First-principles data

HSE06+D3(BJ) run on Ti3S2SeTe3 (space group R3) finished: average DOS within approximately ±0.4 eV of the Fermi level = 0.309 states/eV per atom
SCAN+rVV10 run on Cu4PtRh (space group P4/mmm) finished: average DOS within approximately ±0.2 eV of the Fermi level = 0.737 states/eV per atom
DFT-r2SCAN run on CuZn3MnZr (space group R3m) finished: bulk modulus B = 113 GPa
mBEEF run on Pt4Rh3Ru2(001) surface (space group C2/m), 11.6 Å film finished: average DOS within approximately ±0.2 eV of the Fermi level = 1.190 states/eV per atom
DFT-HSE06 run on SnGe3(10-10) surface (space group R-3), 9.0 Å film finished: E_vac − E_F = 4.38 eV
HSE06+BSE run on Ta3Ba4NaO12 (space group Im-3m) finished: lowest direct exciton binding energy = 0.777 eV, photon energy of the first optically allowed exciton resonance = 4.162 eV, n at 589 nm including e–h interaction = 2.203
DFT-r2SCAN run on TiHf6N7 (space group R-3m), O_N (site 2 of 4), 14.3% O finished: average DOS within approximately ±0.4 eV of the Fermi level = 0.332 states/eV per atom
vdW-DF3-opt2 run on Ga2Ni8Sb, (001) slab, about 11 Å thick (on the ordered crystal's own axes) finished: calculated electronic band gap = 0.00 eV
DFT-HSE06 run on Cd2Ba2Se3SO16 (space group P1) (remark: doubtful: it includes the strain energy of another functional's geometry) finished: alloy formation enthalpy from the R-3 parent compounds BaCdS2O8 and BaCdSe2O8 = 1.932 meV/atom
r2SCAN+SOC run on ScRh3B4 (space group P63/m), Y substituting for Sc, 1 in 4 finished: average DOS within approximately ±0.4 eV of the Fermi level = 0.172 states/eV per atom
Stillinger-Weber (force field) run on Hg5Se3Te2(010) surface (space group Imm2), 11.1 Å film finished: surface formation energy = 0.50 J/m2
DFT-HSE06 run on NpSbSe (space group P4/nmm), N_i^{×}, 24-atom cell, from the pure elements (remark: doubtful: it includes the strain energy of another functional's geometry) finished: formation energy E_f = 1.99 eV